First-principles data

the δ-NiIn (111) surface (outermost layer half a plane of Ni, subsurface In) was studied in DFT (r2SCAN), where its specific surface energy equals 1.2 J/m2.
Within DFT (r2SCAN), the BaCo2Ge2 (001) surface (I4/mmm, No. 139) (outermost layer half a plane of Ba, subsurface Ge) is found to have a specific surface energy of 0.8 J/m2.
Within r2SCAN+rVV10, the AuSeO3 (100) surface (P-1, No. 2) (outermost layer O, subsurface Se and O) is found to have a specific surface energy of 0.6 J/m2.
Within DFT (r2SCAN), the (110) surface of LaPd (Cmcm) (ending in Pd over La) is found to have a specific surface energy of 1.1 J/m2.
the Zr3O (0001) surface (R-3c, No. 167) (outermost layer half a plane of O, subsurface 3 Zr) was studied in DFT (r2SCAN), where its specific surface energy equals 1.9 J/m2.
The (010) surface of Sc5SiSe5 (C2/m) (ending in Sc5SiSe5 over Sc5SiSe5) was studied in DFT (r2SCAN), where its specific surface energy equals 0.5 J/m2.
Within DFT (r2SCAN), the La2AuSn2 (001) surface (C2/m, No. 12) (outermost layer Sn, subsurface Au) is found to have a specific surface energy of 0.8 J/m2.
the Ca5Mg4Rh4 (100) surface (I4/m, No. 87) (outermost layer half a plane of Ca, subsurface Rh) was studied in DFT (r2SCAN), where its specific surface energy equals 0.9 J/m2.
Within r2SCAN+rVV10, the Zn2TeSe (001) surface (I-42d, No. 122) (outermost layer half a plane of Zn, subsurface TeSe) is found to have a specific surface energy of 0.6 J/m2.
Within DFT (r2SCAN), the Ba3Ag4Au2 (31-3) surface (C2/m, No. 12) (outermost layer Ba3Ag4Au2, subsurface Ba3Ag4Au2) is found to have a specific surface energy of 0.7 J/m2.
the Tl4S3 (100) surface (P2_1/c, No. 14) (outermost layer S, subsurface 2 Tl) was studied in r2SCAN+rVV10, where its specific surface energy equals 0.4 J/m2.
Within DFT (r2SCAN), the double perovskite barium magnesium tungstate (110) surface (Fm-3m, No. 225) (outermost layer 2 O, subsurface Ba2MgWO2) is found to have a specific surface energy of 1.2 J/m2.